First-principles data

## bare, unpassivated (001) surface of the C54 polymorph of TiSi2, In atom (in C2H6In; bonded to 2 C, and to 2 Si and 2 Ti of the surface) of reacted InMe3 (split into C2H6In (on Si and Ti) and CH3 (on Si)), 0.64 nm⁻² coverage
PBEsol ΔSCF on r2SCAN+rVV10 geometries results
remark: not checked against measurements; the thin slab distorts; the surface is metastable, as it has a lower form; other products may be lower
core-level In 3d5/2 binding-energy shift (relative to In bonded to 3 C in gaseous InMe3, after adding the adsorbate-free surface's work function): -2.51 eV

## bare amorphous InGaZnO4 substrate, In atom (bonded to 3 C, and to O of the surface) of intact adsorbed InEt3, 0.86 nm⁻² coverage
PBEsol ΔSCF on r2SCAN+rVV10 geometries results
remark: its lab check passed, but had no case like this; one small patch, and a learned potential made the glass; at best metastable, as a reacted form is lower
ΔBE(In 3d5/2) vs. the substrate peak: -0.72 eV

## fluorinated bixbyite In2O3(111), with 3.4 bridging F per nm², surface In atom (bonded to 5 O and F; 1.3 Å below the surface's top heavy atom; one of 3 alike)
r2SCAN ΔSCF on r2SCAN+rVV10 geometries results
remark: its lab check passed, but had no case like this
ΔBE(In 3d5/2) vs. the substrate peak: 0.29 eV
initial-state contribution to the In 3d5/2 core-level shift relative to the substrate peak: 0.13 eV
core-hole screening contribution to the In 3d5/2 BE shift relative to the substrate signal: 0.16 eV

## clean Ru(0001), In atom (in CH3In; bonded to C, and to 3 Ru of the surface) of reacted InMe3 (split into CH3In (on Ru) and 2 × CH3 (on Ru)), 0.99 nm⁻² coverage
r2SCAN ΔSCF on r2SCAN+rVV10 geometries results
remark: not checked against measurements; other products may be lower
core-level In 3d5/2 binding-energy shift (relative to In bonded to 3 C in gaseous InMe3, after adding the adsorbate-free surface's work function): -1.77 eV
initial-state part of the In 3d5/2 shift (relative to In bonded to 3 C in gaseous InMe3, after adding the adsorbate-free surface's work function): 1.43 eV
final-state (screening) part of the In 3d5/2 shift (relative to In bonded to 3 C in gaseous InMe3, after adding the adsorbate-free surface's work function): -3.20 eV

## β-Si3N4(0001) with 6.0 NH2 and 6.0 NH per nm², In atom (bonded to 3 Cl, and to N of the surface) of intact adsorbed InCl3, coverage 0.67 per nm²
r2SCAN ΔSCF on r2SCAN+rVV10 geometries results
remark: not checked against measurements
In 3d5/2 chemical shift referenced to the indium atom bonded to 3 Cl in the free InCl3 molecule: -3.57 eV
initial-state In 3d5/2 chemical shift referenced to In bonded to 3 Cl atoms in the free InCl3 molecule: -2.46 eV
final-state relaxation contribution to the In 3d5/2 chemical shift from indium bonded to 3 chlorine atoms in the free InCl3 molecule: -1.11 eV

## clean Cu(111), In atom (in ClIn; bonded to Cl, and to 3 Cu of the surface) of reacted InCl3 (split into ClIn (on Cu) and 2 × Cl (on Cu)), 1.14 nm⁻² coverage
r2SCAN ΔSCF on r2SCAN+rVV10 geometries results
remark: not checked against measurements; other products may be lower
ΔEB(In 3d5/2) relative to In bound to 3 Cl in InCl3(g), with the adsorbate-free work function φ added to the Fermi-referenced EB: -4.14 eV
initial-state In 3d5/2 CLS vs In bonded to 3 Cl in InCl3(g), after adding Φ of the adsorbate-free surface: -0.89 eV
screening contribution ΔE_scr to the In 3d5/2 XPS shift from In with 3 Cl nearest neighbours in InCl3 vapour, after adding the surface's pre-adsorption work function: -3.25 eV

## bare InP (110) substrate, surface In atom (bonded to 3 P, and to O of the adsorbate; 0.5 Å below the adsorbate-free surface's top heavy atom; one of 2 alike) beside the adsorbed product of the step MoO2Cl2 → MoO2Cl* + Cl*, 0.68 nm⁻² coverage
r2SCAN ΔSCF on r2SCAN+rVV10 geometries results
remark: its lab check passed, but had no case like this; the product may have lower forms
ΔBE(In 3d5/2) vs. the substrate peak: 0.06 eV
initial-state contribution to the In 3d5/2 core-level shift relative to the substrate peak: -0.16 eV
core-hole screening contribution to the In 3d5/2 BE shift relative to the substrate signal: 0.22 eV

## gaseous (bis(trimethylsilyl)amido)diethylindium (InEt2(hmds)), In atom (bonded to N and 2 C), isolated molecule
r2SCAN ΔSCF on r2SCAN+rVV10 geometries results
remark: its lab check passed, but lacked some of these elements
core-level shift (CLS) of In 3d5/2 relative to indium coordinated by 3 C in a free trimethylindium molecule: -0.23 eV
initial-state part of the In 3d5/2 shift (relative to In bonded to 3 C in gaseous InMe3): 0.19 eV
final-state (screening) part of the In 3d5/2 shift (relative to In bonded to 3 C in gaseous InMe3): -0.42 eV

## bare AlN(10-10), In atom (bonded to 3 C, and to 2 N and Al of the surface) of intact adsorbed InMe3, coverage 1.08 per nm²
HSE06 ΔSCF on r2SCAN+rVV10 geometries results
remark: not checked against measurements; partly dissociated, with a bond stretched by over 18%; at best metastable, as a reacted form is lower
core-level shift (CLS) of In 3d5/2 relative to indium coordinated by 3 C in a free trimethylindium molecule: -0.47 eV

## hydroxyl-covered (0001) face of alpha-Al2O3 bearing 15.3 bridged OH groups per square nanometre, In atom (bonded to 3 C, and to O of the surface) of intact adsorbed InEt3, 0.73 nm⁻² coverage
HSE06 ΔSCF on r2SCAN+rVV10 geometries results
remark: not checked against measurements
core-level In 3d5/2 binding-energy shift (relative to In bonded to 3 C in gaseous InEt3): -1.94 eV

## clean Rh(111), In atom (in CH3In; bonded to C, and to 3 Rh of the surface) of reacted InMe3 (split into CH3In (on Rh) and 2 × CH3 (on Rh)), 1.01 nm⁻² coverage
RPBE ΔSCF on r2SCAN+rVV10 geometries results
remark: not checked against measurements; other products may be lower
core-level In 3d5/2 binding-energy shift (relative to In bonded to 3 C in gaseous InMe3, after adding the adsorbate-free surface's work function): -1.71 eV

## low-cristobalite SiO2 (101) facet terminated by single silanols at 4.9/nm², In atom (in C6H20InN3; bonded to 3 N, and to 2 O of the surface) of reacted In(NMe2)3 (turned into C6H20InN3 (with H2 from the slab, on O)), 0.61 nm⁻² coverage
r2SCAN ΔSCF on r2SCAN+rVV10 geometries results
remark: not checked against measurements; other products may be lower
core-level In 3d5/2 binding-energy shift (relative to In bonded to 3 N in gaseous In(NMe2)3): 0.58 eV
initial-state part of the In 3d5/2 shift (relative to In bonded to 3 N in gaseous In(NMe2)3): 1.02 eV
final-state (screening) part of the In 3d5/2 shift (relative to In bonded to 3 N in gaseous In(NMe2)3): -0.44 eV